{"formula": "amorphous InGaZnO4 cooled from the melt at 270 K/ps", "case": "O atom (bonded to 2 In and 1 Ga; 2.55 Å from the defect) at an O vacancy holding one H (charge +1; as H on metal; the missing O was bonded to 2 In and 2 Ga; nearest metals Ga at 1.9 Å, In at 2.2 Å, Ga at 2.6 Å, In at 2.8 Å and In at 3.5 Å)", "xc": "LAK on r2SCAN geometries", "remark": "such values missed their lab check; a learned potential made the glass", "¹⁷O C_Q [MHz]": 4.44}